First-principles data

ZrPd4Zn5 in P4/mmm, no. 123, neutral missing Pd atom (next to 5 Pd, 8 Zn and 1 Zr), 40-atom cell by DFT (LDA) => N(E) within ~0.4 eV of EF 0.448 states/eV per atom